Computed values

the reaction CNC(CH3)(O)NC* → CNC(CH3)NC* + O* on Rh(111); rev-vdW-DF2 (remark: this method missed its lab check); activation barrier from the adsorbed reactant: 0.17 eV
bond scission of adsorbed NH2NH that gives NHNH* and H* on ruthenium (10-15); r²SCAN+rVV10//rev-vdW-DF2 (remark: the same calculation in rev-vdW-DF2 missed its lab check); activation barrier from the adsorbed reactant: 0.81 eV
the reaction CCCH(O)O* → HCOO* + C2* on Mo(321); RPBE//rev-vdW-DF2; activation barrier from the adsorbed reactant: 0.30 eV
elementary step CH3CH* + * → CH2CH* + H* on C54-TiSi2(111) with Si termination; r²SCAN+rVV10//rev-vdW-DF2 (remark: the same calculation in rev-vdW-DF2 missed its lab check); activation barrier from the adsorbed reactant: 0.61 eV
bond scission of adsorbed CH3C(C)CH3 that gives CH3C(C)CH2* and H* on iridium (111); optB88-vdW//rev-vdW-DF2 (remark: the same calculation in rev-vdW-DF2 missed its lab check); activation barrier from the adsorbed reactant: 0.85 eV
bond scission of adsorbed CH3C(CH)O that gives CH3C(C)O* and H* on nickel (111); optB88-vdW//rev-vdW-DF2 (remark: the same calculation in rev-vdW-DF2 missed its lab check); activation barrier from the adsorbed reactant: 0.64 eV